When Mg at the Σ3 (110) twist grain boundary in bcc Mo (substituting on the most compressed Mo site, one solute atom per 0.84 nm²) is calculated with r²SCAN (remark: this method missed its lab check), the E_seg relative to a substitutional site in bulk Mo (negative if bound) is 0.17 eV.